Calculated properties

tetragonal K5Se3 in I4/m by r²SCAN -> density 2.85 g/cm³, energy above competing phases 8 meV/atom, cohesive energy 2.73 eV/atom
orthorhombic silver(II) fluoride by r²SCAN -> formation energy -1.33 eV per atom [experimental value: formation enthalpy -365 kJ/mol (α)]
Y2Te3 in R-3m by r2SCAN+rVV10 -> calculated excess of a free layer's least direct gap over its band gap 0.71 eV, depth of a free layer's highest filled level below the vacuum's 6.18 eV, step in the vacuum level across a free layer 0.00 eV, calculated excess of a free layer's band gap over the crystal's 0.33 eV, net moment of a free layer 0 μB per nm²
triclinic GaGe2Br7 in P-1, gap: HSE06, wavelength: 589, thickness: 500 by r2SCAN+D4 with independent particles and HSE06's gap, where absorption reaches 1 per μm (remark: by direct transitions alone, 0.17 eV above the indirect gap) -> photon energy at which absorption reaches 1 per μm 3.92 eV
LaRuSiH in P4/nmm by r²SCAN -> formation energy -0.86 eV per atom
rhombohedral MgSO3 (magnesium sulfite) in R-3 by vdW-DF3-opt2 -> calculated band gap of a free layer 4.99 eV
Ag2NiO2 in C2/m by r²SCAN (remark: the magnetic order is undecided) -> largest atomic moment 0.89 μB, magnetisation 0.00 T, size of the spin polarisation at Fermi level 0.0 %, lead of parallel spins over the best other order 0.0 meV per magnetic atom
TiMnGe in P-62m by r²SCAN -> largest atomic moment 3.37 μB, magnetisation 0.66 T, size of the spin polarisation at Fermi level 23 %
tetragonal BiNi2MgY4F in I4/mcm by r²SCAN (remark: the magnetic order is undecided) -> net magnetic moment 0.19 μB per atom
rhombohedral SnBa3S4 in R3m by HSE06 -> calculated band gap 2.05 eV
Fe2Co4GaSi in I41/amd by r²SCAN -> largest atomic moment 3.01 μB, magnetisation 1.44 T, size of the spin polarisation at Fermi level 100 %, lead of parallel spins over the best other order 302 meV per magnetic atom
ludwigite-type Ni2AlO5B by r2SCAN+U -> volume 8.9 Å³ per atom
monoclinic K3Rb5O4 in Pm by r²SCAN -> calculated band gap 2.74 eV
orthorhombic TiK3As2 in Ibam by r²SCAN -> net magnetic moment 0.17 μB per atom
V2P2O7 in C2/m by r2SCAN+rVV10 -> volume 11.0 Å³ per atom
rhombohedral TcMnBa2O6 in R-3m by r2SCAN+U -> volume 13.3 Å³ per atom
tetragonal IrLaSbO in P4/nmm by r²SCAN -> formation energy -1.92 eV per atom
orthorhombic Mn2OF3 in Imma by spin-polarised G0W0 from HSE06 (with PBE+U's spin-orbit coupling added) -> splitting of the conduction edge between the spins by G0W0 from HSE06 with spin-orbit coupling 2.39 eV, band gap by G0W0 from HSE06 with spin-orbit coupling 2.38 eV, margin from the conduction edge up to the lowest empty d level by G0W0 from HSE06 with spin-orbit coupling 0.00 eV
SrAg2Ge2 in I4/mmm by r²SCAN -> density 6.93 g/cm³, energy above competing phases -20 meV/atom, cohesive energy 3.42 eV/atom, states at Fermi level 0.29 per eV per atom
rhombohedral U3N5 in R-3m by r²SCAN -> density 12.42 g/cm³, cohesive energy 6.65 eV/atom, states at Fermi level 0.57 per eV per atom
rhombohedral KBe2(BO3)F2 (KBBF) in R32 by DD-r2SCANH -> excess of the least direct gap over the band gap by DD-r2SCANH 0.00 eV
Sm3SnN in Pm-3m by PBEsol -> energy to lift an f electron into the empty bands, in the Hubbard-I limit 5.4 eV
monoclinic CaB2O4 (calcium metaborate) in C2, non-spin-polarized by r²SCAN -> formation energy -2.88 eV per atom [experimental value: CaB2O4 (Pbcn): formation enthalpy -2077 kJ/mol (298 K)]
tetragonal V2LiF6 in P42/mnm by r²SCAN -> density 3.69 g/cm³, energy above competing phases -22 meV/atom, cohesive energy 5.03 eV/atom, states at Fermi level 0.31 per eV per atom
trigonal Al2Co2FeTi in P3m1 by r²SCAN -> volume 11.7 Å³ per atom
tetragonal Al4NiFe4W in P4/nmm by r²SCAN (remark: the magnetic order is undecided) -> largest atomic moment 0.32 μB, magnetisation 0.00 T, size of the spin polarisation at Fermi level 0.0 %, lead of parallel spins over the best other order -0.2 meV per magnetic atom
ZnTa2O6 in P21/c by HSE06 -> calculated band gap 4.64 eV [experimental value: ZnTa2O6 (Pbcn): band gap 4.36 eV]
orthorhombic MgCa4Sb4 in Cmce by r2SCAN+rVV10 -> calculated band gap 0.00 eV
CuMn(CO3)2 in P-1 by r2SCAN+U -> largest atomic moment 4.22 μB, magnetisation 0.00 T, lead of parallel spins over the best other order -28 meV per magnetic atom
monoclinic RuCuLa2O6 in P21/m by r²SCAN -> calculated least direct gap 0.35 eV
monoclinic IrSrF7 in C2/m by PBE -> volume 15.7 Å³ per atom
hexagonal Pt2RbS2 in P-6m2 by HSEsol -> net magnetic moment 0.00 μB per atom